DFT results

Within WC, a (001) film of TiPdP (about 11 Å thick (on the ordered crystal's own axes)) is found to have a DOS near E_F (about ±0.2 eV) of 0.912 states/eV per atom. A slab model of the (0001) surface of Mo1 Ru2 (around 13 angstroms thick, outermost ruthenium swapped out for iron) was studied in PBEsol+SOC, where its DOS near E_F (about ±0.2 eV) equals 1.428 states/eV per atom, its largest single-site spin moment (m_max) equals 2.513 μB and its maximum on-site orbital magnetic moment (absolute value) equals 0.101 μB. Mo6 Ti1(100) [Fmmm, #69] (4.7 Å thin film) was studied in LDA, where its DOS near E_F (about ±0.2 eV) equals 1.032 states/eV per atom. Within LDA, Ni1 Sc6 Zn5(010) [Cmmm, #65] (13.9 Å thin film) is found to have a DOS near E_F (about ±0.2 eV) of 0.830 states/eV per atom. Au5 Cu1 Sn4(110) [I4, #79] (11.8 Å thin film) was studied in BLYP, where its DOS near E_F (about ±0.2 eV) equals 0.336 states/eV per atom. A slab model of the (0001) surface of Ni1 Pd3 (ca. 9 Å thick) was studied in SOGGA, where its DOS near E_F (about ±0.2 eV) equals 1.916 states/eV per atom, its spin polarization around the Fermi energy equals -62.21 % and its largest single-site spin moment (m_max) equals 0.926 μB. Within r2SCAN+SOC, Cu1 Ge1 Sr1(11-20) [P6_3/mmc, #194] (8.3 Å thin film) is found to have a DOS near E_F (about ±0.2 eV) of 0.871 states/eV per atom. Within HSE06, Cu1 Ge2 Pt1 Sr1(100) [I-4m2, #119] (12.9 Å thin film) is found to have a DOS near E_F (about ±0.2 eV) of 0.340 states/eV per atom. Cl6 Fr2 Ta1 [Fm-3m, #225] was studied in PBEsol, where its DOS near E_F (about ±0.2 eV) equals 1.190 states/eV per atom, its Voigt–Reuss–Hill shear modulus equals 5.55 GPa, its VRH Young's modulus equals 14.25 GPa, its elastic tensor component C11 equals 16.74 GPa, its elastic tensor component C12 equals 8.16 GPa and its elastic tensor component C44 equals 6.59 GPa. Within LDA, Fe1 In1 Zr2(110) [P4/mmm, #123] (11.1 Å thin film) is found to have a DOS near E_F (about ±0.2 eV) of 0.806 states/eV per atom and a largest single-site spin moment (m_max) of 0.001 μB. Within PBEsol, Ag2 Al1(110) [P4/nmm, #129] (8.1 Å thin film) (remark: doubtful) is found to have a DOS near E_F (about ±0.2 eV) of 0.350 states/eV per atom. Within PBEsol, Fe4 Mo1(110) [I4/m, #87] (4.5 Å thin film) is found to have a DOS near E_F (about ±0.2 eV) of 1.179 states/eV per atom, a spin polarization around the Fermi energy of -40.76 % and a largest single-site spin moment (m_max) of 2.558 μB. Ag1 Ni1 Zn4(100) [C2/m, #12] (12.9 Å thin film) was studied in r2SCAN+rVV10, where its DOS near E_F (about ±0.2 eV) equals 0.309 states/eV per atom. Ba2 Ca1 Sr6 [C2/m, #12] was studied in HSEsol, where its DOS near E_F (about ±0.2 eV) equals 1.091 states/eV per atom. Within HISS, Ni1 Ru1 Sc2(110) [Fm-3m, #225] (4.4 Å thin film) (remark: doubtful) is found to have a DOS near E_F (about ±0.2 eV) of 0.451 states/eV per atom. Within r²SCAN, Au1 C2 Si1 Ta4(11-20) [P-6m2, #187] (7.9 Å thin film) is found to have a DOS near E_F (about ±0.2 eV) of 0.390 states/eV per atom. Within r²SCAN, Ga1 Nb1 Zr1(100) [P4/nmm, #129] (9.6 Å thin film) is found to have a DOS near E_F (about ±0.2 eV) of 0.864 states/eV per atom. Within r²SCAN, Ag4 Cu3 [I4mm, #107] is found to have a DOS near E_F (about ±0.2 eV) of 0.270 states/eV per atom. Within PBEsol, the (001) surface of Hf2Zr2N3 [C2/m] (10.8 Å film) is found to have a DOS near E_F (about ±0.2 eV) of 0.534 states/eV per atom. Within HSE06, a slab model of the (100) surface of As1 Nb1 Ni1 (around 9 angstroms thick, outermost arsenic swapped out for antimony) is found to have a DOS near E_F (about ±0.2 eV) of 0.394 states/eV per atom. Au1 Lu1 Si1(11-20) [P-6m2, #187] (6.4 Å thin film) was studied in BEEF-vdW (remark: doubtful), where its DOS near E_F (about ±0.2 eV) equals 0.373 states/eV per atom. Within HSE06, Ga2 Ge1 Pd8(001) [Immm, #71] (11.4 Å thin film) is found to have a DOS near E_F (about ±0.2 eV) of 0.296 states/eV per atom. Cu1 Ge2 Hf2 [C2/m, #12] was studied in PBEsol, where its DOS near E_F (about ±0.2 eV) equals 0.410 states/eV per atom. Ge1 Pt8(100) [I4/mmm, #139] (16.5 Å thin film) was studied in r²SCAN, where its DOS near E_F (about ±0.2 eV) equals 0.981 states/eV per atom.